Formula & Space group & System & Theory & Remark & Result \\
\hline
CrCl2 & Pnnm & - & r2SCAN+U and HSE06 & - & strongest IR peak position 303 cm^-1; IIR of the strongest band 216 km/mol; summed IR intensity ΣI_IR 403 km/mol; highest infrared-active longitudinal optical mode frequency 367 cm^-1 \\
LaTa3O9 & P21/m & n-type carriers & HSE06 + SOC & - & thermopower S with 1e+18 carriers/cm³ at 900 K -694 μV K⁻¹; thermopower S with 1e+19 carriers/cm³ at 900 K -496 μV K⁻¹; thermopower S with 1e+20 carriers/cm³ at 900 K -302 μV K⁻¹; thermopower S with 1e+21 carriers/cm³ at 900 K -130 μV K⁻¹ \\
PbReO4Cl & Pmn21 & - & r²SCAN & signs depend on the cell's orientation & electronic contribution to the Pockels coefficient r51 0.58 pm/V; electronic contribution to the Pockels coefficient r33 0.10 pm/V; electronic contribution to the Pockels coefficient r42 0.18 pm/V; electronic contribution to the Pockels coefficient r23 0.17 pm/V; electronic contribution to the Pockels coefficient r13 0.54 pm/V \\
Au2B2Se3S & C2 & - & r²SCAN & - & isotropic average of the electronic dielectric tensor 10.37 \\